Computed values

[PBEsol+D3] C3H5AuFN [P2_1/m, no. 11] (remark: doubtful): electron band mass = 1.77 m₀
[DFT-r2SCAN] Nb2Ru2GeSi [Pmc2_1, no. 26]: ΔHf = -0.60 eV atom⁻¹